DFT results

Crystal	Space group	System	Theory	Remark	Work function φ [eV]
La2PdNiCu	P21/m	(010) surface, 14.5 Å film	HSEsol	-	3.1
MoNbW (001) surface	C2/m, no. 12	film thickness 9.0 Å	GGA-PBEsol	-	3.3
Ag8Cu (0001) surface	P-31m, no. 162	film thickness 6.9 Å	GGA-PBEsol	doubtful	4.6
Ni4P2Ti (001) surface	P42/mnm, no. 136	film thickness 8.8 Å	HSE06	-	4.7
AuCuLa2 (100) surface	Pmn21, no. 31	film thickness 9.3 Å	LDA	-	3.4
AlY	-	(001)-cut slab, ~11 Å thick, outermost Al replaced by In	HISS	-	3.7
Pd2SnY	-	(110)-cut slab, ~7 Å thick, outermost Pd replaced by Ni	r²SCAN	-	3.5
Co5Si (110) surface	P4/mmm, no. 123	film thickness 7.3 Å	GGA-PBEsol	-	4.8
Hf3Se4TaTe4	Cm, no. 8	isolated sheet, thickness 1 layer	LDA	-	5.0
Au4Cu2Zn3	-	(001) film, about 12 Å thick (on the ordered crystal's own axes), with Cd for the outermost Au	HISS	-	4.1
Al3NiY3Zn2 (10-10) surface	P-62m, no. 189	film thickness 12.0 Å	GGA-PBEsol	-	3.1
Ga2SeY2 (11-20) surface	R-3m, no. 166	film thickness 8.2 Å	rSCAN	-	3.8
BIr (100) surface	Cmcm, no. 63	film thickness 10.1 Å	r2SCAN+SOC	-	5.0
InNiTiZn (110) surface	F-43m, no. 216	film thickness 8.7 Å	r²SCAN	-	4.6
Co3Ga4Mn (110) surface	P4/mmm, no. 123	film thickness 3.9 Å	HSE06	doubtful	4.2
CuMg3Sc4 (110) surface	P4/mmm, no. 123	film thickness 11.5 Å	GGA-PBEsol	-	3.5